DFT results

Crystal; Space group; System; Functional; Result
C14H12Cl6Si2; P-1; external pressure of 1 GPa; LDA; calculated electronic band gap 4.1 eV
RuTi3; Fm-3m; -; PET-OMat-S (machine-learned potential); ΔEf -0.3 eV per atom
Ni5GeS2; I4/mmm; -; N12; calculated electronic band gap 0.0 eV
LiBrF6; R-3m; -; PBEsol; "harmonic average of the effective mass of holes over crystal directions 1.656 m₀; stiffness matrix element C11 7.36 GPa; stiffness matrix element C12 2.93 GPa; stiffness matrix element C13 5.69 GPa; stiffness matrix element C33 55.06 GPa"
Ag; -; -0.75% equibiaxial strain in (110); PBEsol; "electronic DOS in a window of about ±0.2 eV centered on the Fermi energy 0.261 states/eV per atom; average band velocity magnitude at EF 14.25 10⁵ m/s; strain energy per atom 0.906 meV atom⁻¹; average in-plane stress (tensile positive) -1.364 GPa"
CuLaSO; R3m; -; PBEsol; "stiffness matrix element C11 108.3 GPa; stiffness matrix element C12 50.78 GPa; stiffness matrix element C13 57.76 GPa; stiffness matrix element C33 168.9 GPa; stiffness matrix element C44 -3.79 GPa"
Al2NiCoIr2Hf2; P-4m2; -; r2SCAN; "lattice parameter along the a axis 4.368 angstrom; lattice parameter c 6.200 angstrom; crystallographic density Dx 12.81 g/cm^3; nearest-neighbor distance averaged over all atoms 2.674 angstrom; minimum distance from Ni to its nearest neighbors 2.676 angstrom; d_max from Ni to its first coordination shell 2.686 angstrom"
monoclinic AlNbO4; C2/m; -0.75% uniaxial strain along [010]; GW (G₀W₀@HSE06); calculated Eg (direct) 6.519 eV